{"compound": "ZrFe6Al6", "space_group": "Immm", "method": "r²SCAN", "atomic volume [Å³ per atom]": 13.7}
{"compound": "Ag₄Ir₃Nb(SO₄)₈", "space_group": "C2/m, monoclinic", "method": "r2SCANh", "atomic volume [Å³ per atom]": 12.8}
{"compound": "Sc₅Sn", "space_group": "Cmmm, orthorhombic", "system": "(010) surface", "method": "r²SCAN", "remark": "on the Sc side of (010), next to Sc", "r²SCAN barrier height ΔE‡ for dissociating adsorbed N₂ [eV]": 0.37, "r2SCAN dissociative adsorption energy of N₂ (adjacent fragments) [eV]": -7.05}
{"compound": "PtBiSb", "space_group": "P2₁3, cubic", "system": "(100) surface", "method": "RPBE", "adsorption energy of CO calculated with the RPBE functional [eV]": -0.54, "adsorption energy of COOH calculated with the RPBE functional [eV]": 0.00, "DFT-RPBE adsorption energy of CO relative to that of COOH [eV]": -0.54}